{"formula": "GaNiPtSc (10-10)", "sg": "P63mc, #186", "case": "slab thickness = 14.4 Å", "xc": "r2SCAN meta-GGA", "surface energy γ [J/m2]": 2.0}
{"formula": "TiS2", "case": "sheet", "xc": "DFT-LDA", "average DOS within approximately ±0.4 eV of the Fermi level [states/eV per atom]": 0.268}